First-principles data

| crystal | symmetry | system | theory | remark | result |
|---|---|---|---|---|---|
| reaction AlH2(N(CH3)3)* → AlH(N(CH3)3)* + H* on Al/Cu-terminated θ-CuAl2(101) | - | - | rev-vdW-DF2 | - | Al-H distance in the transition state (breaking bond) 2.01 Å; magnitude of the transition state's imaginary frequency (rigid slab) 427 cm-1; net Bader charge on the adsorbate in the transition state -0.30 e; zero-point correction to the forward barrier -0.05 eV |
| O vacancy with 2 N in place of 2 O beside it near the interface of amorphous Al2O3 on β-Ga2O3(-201) | - | 1.1 Å into the β-Ga2O3 from interface 1 | HSE06 | one site in one model; the defect moves or rebonds away from this site; includes a wider rearrangement of the stack; this method missed its lab check | transition level above valence band of β-Ga2O3 (+1/0) 2.52 eV |
| HCOOH* + O* → HCOO* + OH* on Mo(110) predosed to 6.2 O per nm² | - | 1.12 nm² cell | harmonic transition-state theory on RPBE//rev-vdW-DF2 | the layer rearranges into a higher form than its reference, and a lower one may exist | log10 of the forward rate constant in s⁻¹ (200 °C, per site at unit coverages) 11.6; log10 of the forward rate constant in s⁻¹ (300 °C, per site at unit coverages) 11.8; log10 of the forward rate constant in s⁻¹ (400 °C, per site at unit coverages) 12.0 |
| clean (110) surface of tungsten | - | surface W atom (bonded to 10 W, and to 2 C and Ru of the adsorbate; 0.1 Å below the adsorbate-free surface's top heavy atom; one of 2 alike) beside intact adsorbed tricarbonyl(1,3-cyclohexadiene)ruthenium, coverage 0.88 per nm² | r²SCAN ΔSCF on r²SCAN+rVV10 geometries | its lab check passed, but had no case like this; partly dissociated, with a bond stretched by over 18% | core-level W 4f7/2 binding energy (from the Fermi level, calibrated to one measured line) 31.18 eV; core-level W 4f7/2 binding-energy shift (relative to the substrate's own line) -0.21 eV; initial-state part of the W 4f7/2 shift (relative to the substrate's own line) -0.15 eV; final-state (screening) part of the W 4f7/2 shift (relative to the substrate's own line) -0.06 eV |
| hexagonal La2O3 | P-3m1 | Sr on La's site next to Y on La's site, charge 0, spin 1/2, about C1 symmetry, nucleus: O with 1 Y at 2.24 Å, 1 Sr at 2.45 Å, 2 La at 2.45 to 2.68 Å and 1 O at 2.49 Å, 2.49 Å from the atom with the most spin | r²SCAN on HSE06 geometries | a lower, rearranged state exists; in a test radical the isotropic part was over 25% off the all-electron value | isotropic ¹⁷O hyperfine coupling a -61.2 MHz; axial ¹⁷O hyperfine coupling b (A∥ = a + 2b) -59.8 MHz |
| clean β-Ga2O3(010) | - | ordered monolayer of the phosphonic acid C10H6F17O3P (R-PO(OH)2 → RPO3H* + H*, R = 1H,1H,2H,2H-perfluorodecyl, H* on a surface anion), 2.91 molecules per nm², 2 per cell | r²SCAN+rVV10 on rev-vdW-DF2 geometries | not checked against measurements; the uncoated surface has a lower, rebuilt form; protons moved, so the layer isn't quite the equation's product; includes a rearrangement of the surface | reaction energy per molecule (from the uncoated surface and the gas, negative if favourable) -5.03 eV |
| amorphous In-Ga-O with In:Ga = 1:5 | - | O atom (bonded to 1 In and 2 Ga; 3.69 Å from the defect) at an O vacancy (charge +2; the missing O was bonded to 1 In and 2 Ga; nearest metals Ga at 2.1 Å, In at 2.3 Å, Ga at 3.1 Å, Ga at 3.5 Å and In at 3.6 Å) | r²SCAN | not checked against measurements; a learned potential made the glass; without the cell's charged background, about 0.2 eV higher per unit of positive charge; with the core hole its sign may differ | initial-state O 1s binding-energy shift (relative to its element's mean in the defect-free film) -0.07 eV; initial-state O 1s binding-energy shift (relative to the same atom without the defect) 0.19 eV |
| Si-Si bond oxidation of SiH3-SiH3 (silicon cluster model) by H2O2 in aqueous solution | - | 6 further explicit waters, etchant at 1 mol/L, an alternative to the lowest path found, one-step oxidation | LC-ωPBE-D3(BJ)/SMD//B3LYP-D4 | this method missed its lab check | Gibbs energy barrier at 25 °C (largest rise from the reactants or any minimum reached first) 154.6 kJ/mol |
| gas-phase protolytic ligand exchange between ZrCl4 and (CH3)3CNH2 forming Zr((CH3)3CNH)Cl3 and HCl | - | - | ωB97X-D3(BJ) | - | Zr-Cl distance (reacting bond in the first reactant) 2.31 Å; Zr-Cl Mayer bond order (reacting bond in the first reactant) 1.12; Hirshfeld charge on the Zr in the first reactant 0.63 e; H-N distance (reacting bond in the second reactant) 1.02 Å; H-N Mayer bond order (reacting bond in the second reactant) 0.99 |
| amorphous In-Ga-Zn-O (In:Ga:Zn = 2:3:1) | - | O atom (neighbours Ga at 1.95 Å (which has 5 O), Zn at 1.99 Å (4 O), In at 2.13 Å (6 O); 3.48 Å from the defect) at an O vacancy (charge 0; the missing O was bonded to 1 In and 2 Ga; nearest metals In at 1.4 Å, Ga at 2.0 Å, Ga at 2.5 Å, Zn at 3.5 Å and Ga at 3.5 Å) | r²SCAN with a full core hole | such values missed their lab check; a learned potential made the glass | shift of the onset of the O K-edge absorption (relative to the same atom without the defect) -0.24 eV; shift of the centroid of the O K-edge absorption (relative to the same atom without the defect) 0.10 eV |
| AlCl3* dissociation to AlCl2* + Cl* on the (110) face of Al-terminated Al3Ta carrying 8.6 CH3O per nm² | - | 1.4 nm² cell | harmonic transition-state theory on RPBE//rev-vdW-DF2 | the saddle has no imaginary mode on a rigid slab; the surface itself rearranges; counts from the reactant's rearranged layer; the top may be too high, as its layer is in a higher form than the reactant's; may be too fast, as any rise to the separated fragments isn't counted | log10 of the reaction probability per collision from the gas (300 °C, if the layer doesn't block it) -37.0 |
| α-Al2O3 | R-3c | Ca on Al's site next to interstitial H, charge -1, spin 1/2, about C1 symmetry, nucleus: O with 4 Al at 1.86 to 1.98 Å and 1 H at 2.06 Å, 2.06 Å from the atom with the most spin, the lower in isotropic coupling's size of 2 such | DD-PBE0 on HSE06 geometries | this charge is never the stable one | isotropic ¹⁷O hyperfine coupling a -37.8 MHz; axial ¹⁷O hyperfine coupling b (A∥ = a + 2b) -8.84 MHz; quadrupole coupling eQVzz/h of ¹⁷O 2.39 MHz; net spin on the atom (in its Voronoi cell) 0.047 electrons |
| the reaction Rh(acac)(CO)2* → Rh(acac)(CO)* + CO* on Rh(111) precovered with 11.4 Al per nm² | - | 1.57 nm² cell, acac: acetylacetonate | r²SCAN+rVV10//rev-vdW-DF2 | the same calculation in rev-vdW-DF2 missed its lab check on clean surfaces' barriers; the surface itself rearranges; a bond is so stretched that an adsorbate may be little more than its pieces; it may split as it lands; the layer has a lower arrangement that the search missed; the search may have missed a lower arrangement of the layer; the slab's lower magnetic state isn't used | activation barrier from the adsorbed reactant 0.62 eV |
| beta-silicon nitride | P6_3/m | Ge_Si-P_Si, charge 0, spin 1/2, about C1 symmetry, nucleus: Ge with 4 N at 1.86 to 2.02 Å, part of the defect and with the most spin | DD-PBE0 on HSE06 geometries | this charge is never the stable one | quadrupole coupling eQVzz/h of ⁷³Ge 30.1 MHz; net spin on the atom (in its Voronoi cell) 0.372 electrons |
| clean (111) surface of copper | - | C atom (in C11H10Co2O5; bonded to 2 C and 2 Co) of the adsorbed product of the step CCTBA → CO* + C11H10Co2O5* (CCTBA dissociates at its Co-C bond), coverage 1.14 per nm² | r²SCAN ΔSCF on r²SCAN+rVV10 geometries | its lab check passed, but had no case like this; the product may have lower forms | core-level C 1s binding energy (from the Fermi level, calibrated to one measured line) 283.91 eV |
| diffusion of the pair of substitutional S and a vacancy on Si sites along the Σ5 (210)[001] symmetric tilt grain boundary in fluorite NiSi2 | - | - | GGA-PBEsol | not checked against measurements | migration barrier (along [001]) 1.66 eV; migration barrier (along [1-20]) 1.66 eV; migration barrier in the easiest direction minus the bulk's 0.26 eV; migration barrier in the easiest direction minus the bulk's, plus the segregation energy -0.62 eV |
| clean (0001) surface of ruthenium | - | surface Ru atom (bonded to 9 Ru, and to 2 C of the adsorbate; 0.1 Å above the adsorbate-free surface's top heavy atom; one of 2 alike) beside the adsorbed product of the step Ru(EtCp)2 → Ru(EtCp)* + EtCp*, coverage 0.99 per nm² | r²SCAN+rVV10 | the product may have lower forms | shortest bond length Ru-Ru 2.64 Å; longest bond length Ru-Ru 2.74 Å; shortest bond length Ru-C (to the adsorbate) 2.26 Å; longest bond length Ru-C (to the adsorbate) 2.31 Å |
| zinc oxide | - | O_i defect, net spin 1 μB at charge +1 and 0 μB at charge 0 | DD-r²SCAN | such values missed their lab check | vertical emission energy if radiative (electron capture at charge +1) 0.93 eV; vertical photoionization energy (hole release from charge +1) 2.42 eV |
| monoclinic hafnium oxide | - | Pd_Hf defect, charge +2, spin 1, about C1 symmetry, nucleus: Hf with 7 O at 2.02 to 2.29 Å, 2.29 Å from the atom with the most spin | PBEsol on HSE06 geometries | - | net spin on the atom (in its Voronoi cell) -0.015 electrons |
| S on N's site with added H near the interface of Si3N4 on the polar faces of GaN | - | 3.9 Å into the GaN from interface 1, the Ga face, (0001), of GaN against Si3N4 | r²SCAN | one site in one model; a metastable level in HSE06; the same calculation in HSE06 missed its lab check | transition level above valence band of GaN (+1/0) 1.53 eV |
| abstraction reaction Pt(CH3)2(CO)2 + OH → Pt(CH2)(CH3)(CO)2 + H2O in the gas phase | - | - | r²SCAN-D4//ωB97X-D3(BJ) | the same calculation in ωB97M-V missed its lab check on transition metals' reaction enthalpies | reaction enthalpy at 298 K -91.2 kJ/mol |
| Ta | Im-3m | Cu on Ta's site at the 1/2⟨111⟩ 71° mixed dislocation, Burgers vector 1/2⟨111⟩, line along ⟨111⟩, glide plane (110), one defect per 8.5 Å of line | RPBE on PBEsol geometries | the same calculation in r2SCAN missed its lab check | binding energy to the dislocation (positive if they attract) 0.79 eV |
| SiHI2/C54-TiSi2(111) (Si termination, CH3 precoverage 10.3 nm⁻²) | - | 1.36 nm² cell | rev-vdW-DF2 | this method missed its lab check on clean surfaces; the surface itself rearranges; includes a transfer of charge that depends on the cell, and is probably overstated; the layer has a lower arrangement that the search missed; may include a further rebuilding of the surface | formation energy (against HI(g), SiH4(g) and H2(g)) -0.88 eV |
| bare Co(0001) | - | surface Co atom (bonded to 9 Co, and to Cl of the adsorbate; level with the adsorbate-free surface's top heavy atom; one of 3 alike) beside the adsorbed product of the step SiCl4 → SiCl3* + Cl*, coverage 1.19 per nm² | PBEsol ΔSCF on r²SCAN+rVV10 geometries | its lab check passed, but had no case like this; its calibration, in a metal, may not carry over; the product may have lower forms; about the mean of a spin-split line | core-level Co 2p3/2 binding energy (from the Fermi level, calibrated to one measured line) 778.12 eV |